Crystal & Symmetry & Theory & Remark & Result \\
\hline
rhombohedral Y$_{8}$CO$_{4}$N$_{3}$ & R$\bar{3}$m, no. 166 & r²SCAN & - & permittivity at 633 nm (ε1) -1.4; permittivity at 633 nm (ε2) 0.89 \\
monoclinic ZrPdBi$_{2}$O$_{6}$ & C2, no. 5 & r²SCAN & - & distance to the next valence band 0.46 eV \\
tetragonal MgTl$_{2}$F$_{4}$ & I4/mmm, no. 139 & HSE06 & - & theoretical least direct gap 4.70 eV; theoretical band gap with spin-orbit coupling 4.49 eV; theoretical least direct gap with spin-orbit coupling 4.49 eV \\
orthorhombic Sn$_{2}$IrY & Cmcm, no. 63 & r²SCAN & - & nearest neighbours (Ir–Sn) 2.75 Å; nearest neighbours (Y–Ir) 2.97 Å \\
tetragonal AlZnPd$_{2}$La & I$\bar{4}$m2, no. 119 & r²SCAN & - & electrons per atom (filled shells, La 5d) 2.1; band centre from the Fermi level (filled shells, La 5d) -2.44 eV; electrons per atom (filled shells, La 4f) 0.2; band centre from the Fermi level (filled shells, La 4f) -1.98 eV; electrons per atom (filled shells, Pd 4d) 9.4; band centre from the Fermi level (filled shells, Pd 4d) -3.55 eV \\
tetragonal PtPd$_{2}$Ti$_{3}$ & P4/mmm, no. 123 & r²SCAN & - & log moment slope with log volume 0.99; hydrostatic bulk modulus 178 GPa \\
triclinic FeCl$_{6}$ & P$\bar{1}$, no. 2 & HSE06 & - & sizes of the largest moments within atomic spheres (Fe) 4.07 μB; sizes of the largest moments within atomic spheres (Cl) 0.15 μB \\
orthorhombic MnMg$_{2}$O$_{3}$ & Immm, no. 71 & HSE06 & - & theoretical least direct gap 4.10 eV \\
rhombohedral BiIn$_{2}$Te & R$\bar{3}$m, no. 166 & r²SCAN+rVV10 & metallic, and in good metals electrons carry most of the heat & electronic thermal conductivity by Wiedemann Franz at 300 K (r2SCAN) 31 W/(m K); bulk over shear modulus 2.49; longitudinal sound speed 3.15 km/s; transverse sound speed 1.61 km/s; mean sound speed 1.80 km/s; Debye temperature 173 K; minimum lattice thermal conductivity 0.37 W/(m K) \\
monoclinic ZnKPS$_{4}$ & P2$_{1}$/m, no. 11 & r²SCAN+rVV10 shifted to the HSE06 gap & - & refractive index at long wavelengths 2.08; electronic permittivity 4.33; refractive index at 589 nm 2.15; birefringence at long wavelengths 0.164; birefringence at 589 nm 0.180; Abbe number 22 \\
tetragonal AlCoFe$_{2}$C & P4/mmm, no. 123 & r²SCAN & - & states at the Fermi level 0.59 per eV per atom \\
rhombohedral YLa$_{3}$Te$_{6}$ & R$\bar{3}$, no. 148 & r²SCAN+rVV10 & - & theoretical least direct gap 1.30 eV; theoretical band gap with spin-orbit coupling 1.05 eV \\
rhombohedral CrCaAs$_{2}$ & R$\bar{3}$m, no. 166 & r²SCAN & - & absorption of a small sphere in water (400 to 700 nm) 14 μm²/μm³; absorption of a small sphere in water (700 to 1350 nm) 11 μm²/μm³ \\
RbTlNiBr6 & P312 & r²SCAN+U+rVV10 & - & field gradient Vzz (Ni) 0.29 ×10²¹ V/m²; field gradient's asymmetry (Ni) 0.00; quadrupole coupling size (Ni) 1.15 MHz; highest NQR line (Ni) 0.573 MHz; field gradient Vzz (Br) -25.3 ×10²¹ V/m²; field gradient's asymmetry (Br) 0.75 \\
monoclinic Ti$_{3}$Zr$_{5}$Pb$_{8}$O$_{24}$ & Pm, no. 6 & r²SCAN & - & density 7.85 g/cm³ \\
rhombohedral Sn$_{4}$PdCo$_{2}$ & R$\bar{3}$m, no. 166 & r²SCAN & - & mean Bader basin volume (Co) 14.4 Å³; mean Bader basin volume (Pd) 20.1 Å³; mean Bader basin volume (Sn) 20.7 Å³ \\
monoclinic Ga$_{2}$RhSc$_{2}$ & C2/m, no. 12 & r²SCAN & - & electrons per atom (filled shells, Ga 4p) 2.5; band centre from the Fermi level (filled shells, Ga 4p) -2.47 eV \\
Ca2Pt7GaP3 & I-4m2 & r²SCAN & - & resistivity times mean free path along worst axis 221 ×10⁻¹⁶ Ω m² \\
orthorhombic In$_{2}$SrBa$_{8}$ & Imm2, no. 44 & r²SCAN & - & states at the Fermi level 0.71 per eV per atom \\
TlSrFe2Br8 & P1 & r²SCAN+U+rVV10 shifted to the HSE06 gap & - & refractive index at long wavelengths 1.92; electronic permittivity 3.69; refractive index at 589 nm 2.06; birefringence at long wavelengths 0.047; birefringence at 589 nm 0.118; onset of direct absorption at 1 per μm 2.24 eV \\
MnPt4Cu4 & I4/mmm & r²SCAN & - & field gradient Vzz (Mn) 4.15 ×10²¹ V/m²; field gradient's asymmetry (Mn) 0.00; quadrupole coupling size (Mn) 33.1 MHz; highest NQR line (Mn) 9.94 MHz; field gradient Vzz (Cu) 1.96 ×10²¹ V/m²; field gradient's asymmetry (Cu) 0.47 \\
triclinic C$_{18}$H$_{14}$BrN & P1, no. 1 & r²SCAN+rVV10 & - & electrons per atom (filled shells, Br 4p) 5.0; band centre from the valence band top (filled shells, Br 4p) -2.53 eV \\
orthorhombic ordered LiI$_{0.75}$Br$_{0.25}$ & Pmn2$_{1}$, no. 31 & r²SCAN shifted to the HSE06 gap with spin–orbit coupling & - & refractive index at 589 nm (along a) 1.82; refractive index at 589 nm (along b) 1.82; refractive index at 589 nm (along c) 1.83 \\
tetragonal Ga$_{3}$Pt$_{4}$YCa$_{2}$ & P$\bar{4}$m2, no. 115 & r²SCAN & - & formation energy -0.98 eV per atom \\
triclinic RuHgF$_{6}$ & P$\bar{1}$, no. 2 & r²SCAN shifted to the HSE06 gap & - & refractive index at 589 nm (at 38° from a) 1.91; refractive index at 589 nm (at 34° from b) 2.04; refractive index at 589 nm (at 38° from c) 2.68 \\
cubic ZnPtRhMn & F$\bar{4}$3m, no. 216 & r²SCAN & - & shear modulus 69.5 GPa; Young's modulus 186 GPa; Poisson ratio 0.34; density 12.4 g/cm³; hydrostatic bulk modulus 188 GPa; universal anisotropy index 1.9 \\
monoclinic WSnO$_{4}$ & P2/c, no. 13 & r²SCAN & - & electrons per atom (filled shells, Sn 5s) 1.7; band centre from the valence band top (filled shells, Sn 5s) -3.87 eV; electrons per atom (filled shells, Sn 5p) 0.9; band centre from the valence band top (filled shells, Sn 5p) -3.88 eV; electrons per atom (filled shells, W 5d) 3.1; band centre from the valence band top (filled shells, W 5d) -5.40 eV \\
HfFeIrSn & F-43m & r²SCAN & - & unscreened plasma energy of free electrons 3.02 eV; lowest plasmon 19.56 eV; sunlight absorbed by an opaque piece 53 %; daylight through a 10 nm film 33 %; mean interband ε2 from 800 to 2500 nm 24 \\
BaLaAu3 & Cmcm & r²SCAN & - & field gradient Vzz (Ba) -2.18 ×10²¹ V/m²; field gradient's asymmetry (Ba) 0.67; quadrupole coupling size (Ba) 12.4 MHz; highest NQR line (Ba) 6.67 MHz; field gradient Vzz (La) 2.58 ×10²¹ V/m²; field gradient's asymmetry (La) 0.63 \\
hexagonal VAuS$_{2}$ & P6$_{3}$/mmc, no. 194 & r²SCAN & - & mean Bader charge (Au) 0.16 e; mean Bader charge (V) 1.43 e; mean Bader charge (S) -0.80 e \\
triclinic Zn(IO$_{3}$)$_{2}$·2H$_{2}$O & P$\bar{1}$, no. 2 & r²SCAN+rVV10 shifted to the HSE06 gap & - & refractive index at 589 nm (at 15° from a) 1.80; refractive index at 589 nm (nearly perpendicular to the ab plane) 1.98; refractive index at 589 nm (at 9° from b) 2.02 \\
monoclinic RuRbS$_{2}$ & C2/c, no. 15 & r²SCAN+rVV10 & - & volume 25.6 Å³ per atom \\